At the r2SCAN+rVV10 level, monoclinic Rb3BS3 (space group P21/c, monoclinic) shows an electron effective mass along [010] of 2.3 mₑ, a me* at 3° from a of 3.4 mₑ and an electron effective mass at 3° from c* of 11 mₑ.
According to r²SCAN, Rb4RhO4 (space group I4/m) has a mean net atomic charge of Rb from Bader analysis of 0.82 e, a mean net atomic charge of Rh from Bader analysis of 1.23 e and a mean net atomic charge of O from Bader analysis of -1.13 e.